Calculated properties

When wurtzite SZn in P6_3mc is calculated with PET-OMat-S (machine-learned potential), the lowest optical phonon frequency at Γ (imaginary shown as negative) is 75.00 cm⁻¹. We ran MACE-MPA-0 (machine-learned potential) on Al2LaO6Y in I-42m and found that its lowest optical phonon frequency at Γ (imaginary shown as negative) is -138.7 cm⁻¹. We ran PET-OMAD-S (machine-learned potential) on CsCl-type AlSc (under biaxial strain of -2.4% in the (001) plane) and found that its lowest optical phonon frequency at Γ (imaginary shown as negative) is 294.1 cm⁻¹. When SnGe3 in P-3m1 (+4.5% biaxial strain in the (0001) plane) is calculated with DFT (PBEsol), the lowest optical phonon frequency at Γ (imaginary shown as negative) is 36.10 cm⁻¹. We ran PBE+D3(BJ) on ordered InSe0.5S0.5 in P-6m2 and found that its lowest optical phonon frequency at Γ (imaginary shown as negative) is 20.18 cm⁻¹. We ran MACE-MPA-0 (machine-learned potential) on half-Heusler MnPtSb and found that its lowest optical phonon frequency at Γ (imaginary shown as negative) is 152.9 cm⁻¹. We ran MACE-MPA-0 (machine-learned potential) on CrRe2 in P-3m1 and found that its lowest optical phonon frequency at Γ (imaginary shown as negative) is 59.54 cm⁻¹. We ran SevenNet-0 (machine-learned potential) on O6PbSr2Zr in P4/mmm and found that its lowest optical phonon frequency at Γ (imaginary shown as negative) is -92.07 cm⁻¹. When CrN2Ti in P4/mmm is calculated with MACE-MPA-0 (machine-learned potential), the lowest optical phonon frequency at Γ (imaginary shown as negative) is 91.94 cm⁻¹. We ran DFT (PBEsol) on ordered KCl0.8I0.2 in R-3m (under 4 GPa pressure) and found that its lowest optical phonon frequency at Γ (imaginary shown as negative) is 52.89 cm⁻¹, its average ε_∞ is 2.751, its polarization-averaged long-wavelength refractive index is 1.659 and its double refraction (n_e − n_o) is -0.019. When K3NaCr2O8 in P-3m1 is calculated with PET-OMAD-S (machine-learned potential), the lowest optical phonon frequency at Γ (imaginary shown as negative) is 14.16 cm⁻¹. We ran PET-OMat-S+D3(BJ) (machine-learned potential) on Mn3HgS3Se in Pm and found that its lowest optical phonon frequency at Γ (imaginary shown as negative) is 21.57 cm⁻¹. When O5SbTa in I4mm is calculated with SevenNet-l3i5 (machine-learned potential), the lowest optical phonon frequency at Γ (imaginary shown as negative) is -135.1 cm⁻¹. We ran MACE-MPA-0 (machine-learned potential) on ordered WGe0.6Si1.4 in Fmm2 and found that its lowest optical phonon frequency at Γ (imaginary shown as negative) is 91.10 cm⁻¹. We ran SevenNet-l3i5 (machine-learned potential) on CrO8Ta3 in Immm and found that its lowest optical phonon frequency at Γ (imaginary shown as negative) is 74.36 cm⁻¹. When O4SiZr in F-43m (under biaxial strain of -1% in the (110) plane) is calculated with rigid-ion Morse (force field), the lowest optical phonon frequency at Γ (imaginary shown as negative) is 34.33 cm⁻¹. When ordered In0.5Ga0.5S in P-6m2 (-1.5% uniaxial deformation along [0001]) is calculated with PBE+D3(BJ), the lowest optical phonon frequency at Γ (imaginary shown as negative) is 27.95 cm⁻¹. When rock salt AgF in Fm-3m (-1.2% uniaxial deformation along [001]) is calculated with optB88-vdW (remark: doubtful), the lowest optical phonon frequency at Γ (imaginary shown as negative) is 158.1 cm⁻¹. When a sheet of AuInS2 is calculated with PET-OMAD-S (machine-learned potential), the lowest optical phonon frequency at Γ (imaginary shown as negative) is 24.56 cm⁻¹. We ran DFT (PBE) on Cu2Ir in P-3m1 (under biaxial strain of -4.5% in the (0001) plane) and found that its lowest optical phonon frequency at Γ (imaginary shown as negative) is 78.66 cm⁻¹. We ran DFT (LDA) on BSc3Sn in Pm-3m and found that its lowest optical phonon frequency at Γ (imaginary shown as negative) is 129.6 cm⁻¹. When ordered Ba0.75Sr0.25Si2 in Cmmm is calculated with PET-OMAD-S (machine-learned potential), the lowest optical phonon frequency at Γ (imaginary shown as negative) is -70.73 cm⁻¹. When GaN is calculated with vdW-DF-C09, the lowest optical phonon frequency at Γ (imaginary shown as negative) is 140.6 cm⁻¹. We ran PBE+D3(BJ) on ordered In0.25Ga0.75Se0.75S0.25 in P3m1 (+1.5% uniaxial deformation along [1-100]) and found that its lowest optical phonon frequency at Γ (imaginary shown as negative) is 20.21 cm⁻¹.